Compound; Symmetry; Case; Functional; Remark; Result; lab value
Li2Sn5 (100); P4/mbm; film thickness 10.2 Å; PBEsol; -; WF 3.9 eV; -
CdZnSe2; P3m1; Bi dopant on a Se site (Bi_{Se}) (next to 3 Cd and 1 Zn), 1/16 substitution; r²SCAN; -; "lattice parameter a 4.157 Å; unit-cell parameter c 13.98 Å; average distance from the impurity site to the 4 nearest atoms 2.748 Å; lattice volume change on a per-atom basis 1.626 %"; -
LuScB2O6; R-3; Ca dopant on a Lu site (Ca_{Lu}), 1/4 substitution; PBE; doubtful: the moment doesn't fit the electron count, so bands are partly filled on this k-mesh; "total spin moment ms of the cell 0.792 Bohr magnetons; maximum site-projected spin moment 0.046 Bohr magnetons"; -
Sc2CN; P4/mmm; -; MACE-MPA-0 (machine-learned potential); -; "G_Hill 101.9 GPa; Hill Young's modulus EH 253.2 GPa; formation energy referenced to the Fm-3m phases of ScN and ScC 61.84 meV per atom; Poisson's ratio (Voigt–Reuss–Hill average) 0.242; polycrystalline P-wave velocity 8.764 km s⁻¹; speed of sound (shear waves, polycrystal) 5.113 km s⁻¹"; -
Ni2GeSi (001); P21; film thickness 4.6 Å; LDA; -; calculated band gap Eg 0.0 eV; -
fluorite-type nickel disilicide (111); -; film thickness 12.4 Å; PBEsol; -; surface energy σ 1.2 J/m^2; -
Mg2CuZnO4; Pmmm; -; PBE; -; calculated band gap Eg 0.0 eV; -
willemite-II silicon nitride; -; neutral Si vacancy (V_{Si}), 28-atom supercell, N-rich conditions; LDA; doubtful: it includes the strain energy of another functional's geometry; E_f 7.6 eV; -
HfSSe; P-3m1; sheet, 3-layer-thick film; LDA; doubtful; VBM depth below vacuum 5.8 eV; -
TiTaGeSi3; C2; -; PET-OMAD-S (machine-learned potential); -; lowest zone-centre optic mode frequency (negative when imaginary) 138.9 cm⁻¹; -
NaCl-type rubidium bromide (110); -; film thickness 4.8 Å; PBE0@PBE; -; calculated direct gap Eg,dir 5.921 eV; bulk RbBr (rock salt, Fm-3m): band gap = 7.2 eV (mostly low-temperature values)
α-germanium telluride (11-20); R3m; film thickness 10.6 Å; RPBE; -; VBM depth below vacuum 4.8 eV; -
Sc2Ge2S5; P-3m1; sheet, 1 layer; rev-vdW-DF2; -; E_vac − E_CBM 5.2 eV; -
CsGaS2-mC16 (001); -; film thickness 5.5 Å; r²SCAN; -; "mean nearest-neighbour distance 2.511 Å; film thickness measured between the outermost atomic centers 3.499 Å; shortest interatomic distance d_min 2.093 Å"; -
potassium bromide; R-3m; with -2.4% equibiaxial strain applied parallel to (111); HSE06; -; "calculated largest gap near EF 5.539 eV; calculated HOMO-LUMO gap 5.539 eV"; unstrained KBr (phase not stated): band gap = 7.4 eV (single crystal, direct)
3C-aluminum nitride (110); -; film thickness 4.6 Å; HSE06; -; VBM depth below vacuum 6.0 eV; AlN (P63mc): ionisation energy = 9.5 eV (air-exposed epitaxial film, unchanged after sputter and anneal, synchrotron ARUPS)